First-principles data

Calculations on gaseous Ir(PF3)3⁺ (singlet, cation of: tris(trifluorophosphine)iridium) with ωB97X-D3(BJ) yield a shortest distance from the central iridium atom to a ligand phosphorus atom of 2.110 Å, a largest Ir–P separation between centre and ligand of 2.279 Å, a θ<sub>min</sub>(P–Ir–P) of 90 ° and a θ<sub>max</sub>(P–Ir–P) of 177 °.